| Crystal | Space group | System | Theory | Remark | Result |
|---|---|---|---|---|---|
| FePd3Au | C2/c | neutral Pd vacancy (next to 3 Au, 2 Fe and 7 Pd), 30-atom cell | r²SCAN | - | mean radial displacement of the defect's first coordination shell (positive outward) -0.039 angstrom; maximum displacement of a host atom from its unrelaxed position 0.095 angstrom |
| LaPdCuSn₂ | P2₁/m | (010) surface, 11.1-Å-thick slab | PBEsol | - | density of states within about 0.2 eV of the Fermi energy 0.567 states/eV per atom |
| FeCo₄Ni₈ | C2/m | (100) surface, 3.9-Å-thick slab | PBEsol | - | density of states within about 0.2 eV of the Fermi energy 1.448 states/eV per atom; spin polarisation in the vicinity of the Fermi level -77.46 %; maximum local spin moment 2.637 Bohr magnetons |
| CoPdNi₂Si₄ | Pm | Pt substitutional on Ni (6-fold site), 25% Pt substitution | revTPSS | - | density of states within about 0.4 eV of the Fermi energy 0.285 states/eV per atom |
| MgIrGe | P6̄2m | - | SevenNet-0 (machine-learned potential) | without LO-TO splitting | highest optical phonon frequency at Γ 249 cm⁻¹ |
| Sr2TaNO3 | Cmcm | - | LDA | doubtful | hole effective mass (harmonic mean over directions) 0.395 m₀ |
| Co₅Al₃Ga₃ | Imm2 | - | PBEsol | - | calculated energy gap 0.0 eV |
| LiCaAs | - | (001)-cut slab, ~8 Å thick, outermost Ca replaced by Cd | HISS | - | calculated energy gap 1.8 eV |
| TbB12 | Fm-3m | (001) surface, 7.4 Å film | PET-OMat-S (machine-learned potential) | - | surface energy σ 3.3 J/m2 |
| TaMnGe | P6̄2m | (101̄0) surface, 5.6-Å-thick slab | HSE12s | - | calculated energy gap 0.0 eV |
| TaNb₂Al | P4/mmm | (110) surface, 11.9-Å-thick slab | PBEsol | - | vacuum work function 4.8 eV |
| Sr₂NiAgAl₄ | Pm | - | r²SCAN | - | average volume per atom 22 Å^3/atom |
| Mn₃Fe₃Ni₄ | P4/mmm | (110) surface, 6.9-Å-thick slab | r²SCAN | doubtful: it includes the strain energy of another functional's geometry | surface energy σ 1.8 J/m2 |
| Ca₂CdSb₂ | Cmc2₁ | (010) surface, 8.6-Å-thick slab | PBEsol | - | electron affinity χ 2.9 eV |
| Ge₂Mg₂Se₃Te | Cm | - | B3LYP | - | photon energy at which the absorption coefficient reaches 10 μm⁻¹ 2.371 eV; optical reflectance for 589 nm light 38.19 %; refractive index at a wavelength of 589 nm 4.233; extinction coefficient at 589 nm 0.098; refractive index at a wavelength of 193 nm 1.707; extinction coefficient at 193 nm 2.082 |
| InGa₃As₃Sb | R3m | Sn substitutional on Ga (site 1 of 3), 1 out of 12 | BEEF-vdW | - | density of states within about 0.4 eV of the Fermi energy 0.159 states/eV per atom |